Calculated properties

compound	symmetry	system	theory	average displacement of first-nearest-neighbor atoms away from the defect site [Å]	max. displacement of host atoms [Å]
Mg3Cd3S5Te	No. 8	neutral Va_Mg (next to 4 S), 36-atom supercell	r2SCAN	0.046	0.141